First-principles data

| Crystal | Symmetry | System | Method | ¹³C hyperfine A-tensor eigenvalue closest to zero [MHz] | Middle principal component of the carbon-13 HFC tensor (ordered by magnitude) [MHz] | Principal ¹³C hyperfine coupling constant of largest magnitude [MHz] | Part of the ¹³C hyperfine constant a_iso due to core-electron spin polarization [MHz] |
|---|---|---|---|---|---|---|---|
| 4H-SiC | P63mc | Mg on Si's site next to P on Si's site, 4H polytype, charge +1, spin 1, on the quasi-cubic site of Si and the quasi-cubic site of Si, about C1 symmetry, nucleus: C with 3 Si at 1.85 to 1.87 Å and 1 Mg at 2.14 Å, 3.5 Å from the atom with the most spin | HSE | -3.06 | -4.03 | 65.9 | -27.0 |